Ta2InSe2S2 (100) surface (Imm2), film 5.1 angstroms in thickness / DFT (LDA) (remark: doubtful) / vacuum work function 4.63 eV
TaNbAu2 (010) surface (Cmm2), film 8.4 angstroms in thickness / DFT-PBEsol / vacuum work function 4.74 eV
Ta3Nb2W5 (110) surface (P2/m), film 9.5 angstroms in thickness / DFT (r2SCAN) / vacuum work function 3.97 eV
BaPt2As (110) surface (I-42d), film 5.5 angstroms in thickness / MS-B86bl / vacuum work function 3.72 eV
Y4SeS2 (R-3m), (11-20) surface, 3.8 Å film / DFT (r2SCAN) / vacuum work function 2.87 eV
Ta4C2N (11-20) surface (R-3m), film 6.2 angstroms in thickness / DFT-PBEsol / vacuum work function 3.85 eV
PtTa2S4Se2, Br-on-Se substitution in a sheet, on 1 of 10 sublattice sites / DFT (LDA) (remark: doubtful) / vacuum work function 5.40 eV
AgSnBi (100) surface (I4mm), film 8.4 angstroms in thickness / r2SCAN+D3(BJ)-ATM / vacuum work function 4.15 eV
Y3Pt2PdIn2Sn (010) surface (Amm2), film 6.6 angstroms in thickness / optB88-vdW / vacuum work function 3.09 eV
Pt4NiAg (P4/mmm), (110) surface, 7.8 Å film / DFT (r2SCAN) (remark: doubtful) / vacuum work function 5.24 eV
Y3ScAl4 (110) surface (P4/mmm), film 4.9 angstroms in thickness / hybrid DFT (HSE06) / vacuum work function 3.12 eV
ZrRuIn, (010)-cut slab, thickness ≈ 12 Å, indexed as {001} in the underlying tetragonal cell, Zn substituted for the outermost In / DFT (r2SCAN) / vacuum work function 3.01 eV
CaPd4In2 (I4/mcm), (101) surface, 11.6 Å film / DFT (r2SCAN) / vacuum work function 3.97 eV
Sc2SnN (11-20) surface (R-3m), film 9.8 angstroms in thickness / hybrid DFT (HSE06) / vacuum work function 3.00 eV
YZrB4 (11-20) surface (P6/mmm), film 8.0 angstroms in thickness / DFT (r2SCAN) / vacuum work function 3.32 eV
LaIrGe (11-20) surface (P63/mmc), film 8.5 angstroms in thickness / mBEEF / vacuum work function 3.86 eV